First-principles data

At the DFT-PBEsol level, Sc₃Zr₃OsSb₂ [P6̄2m] shows a net magnetization of 0.00 μB per atom. According to DFT (r2SCAN), Ba2MnTaO6 [P42/mmc] has a net magnetization of 0.40 μB per atom. At the r2SCAN+rVV10 level, ordered Hg₀.₂₅Cd₀.₇₅Te [I4̄2m] shows a net magnetization of 0.00 μB per atom. According to r2SCAN+rVV10, Fe₂HfSe₄ [P2/m] has a net magnetization of 0.00 μB per atom.